With r2SCAN+rVV10, we obtain for Pca2₁ Hf0.5Zr0.5O2 with 6.25% Ba on cation sites, compensated by vacancies on 3.12% of O sites ((111) film at 0% biaxial strain, one quasi-random Hf15Zr15Ba2O62 cell, single domain, axis 1 the long one and 3 along the polarization as counted from fluorite) a clamped-ion piezoelectric constant e33 of 0.55 C/m², an internal-strain part of the piezoelectric constant e33 of -2.15 C/m² and a clamped-ion elastic constant C33 of 406 GPa. With r2SCAN+rVV10, we obtain for Pca2₁ HfO2 with 6.25% Tb on cation sites, compensated by vacancies on 1.56% of O sites (stress-free, one quasi-random Hf30Tb2O63 cell, single domain, axis 1 the long one and 3 along the polarization as counted from fluorite) a clamped-ion piezoelectric constant e33 of 0.58 C/m², an internal-strain part of the piezoelectric constant e33 of -1.98 C/m² and a clamped-ion elastic constant C33 of 442 GPa.